formula  symmetry  system  functional  remark  isotropic HFCC of magnesium-25 [MHz]  dipolar hyperfine constant b(²⁵Mg) with A∥ = a + 2b [MHz]
MgO  Fm-3m  interstitial H, charge 0, spin 1/2, about Td symmetry, nucleus: Mg with 1 H at 1.87 Å and 6 O at 2.08 to 2.19 Å, 1.87 Å from the atom with the most spin, mean of 4 alike  DD-PBE0 on HSE06 geometries  this charge is never the stable one; the isotropic part lacks core polarization  2.28  -0.74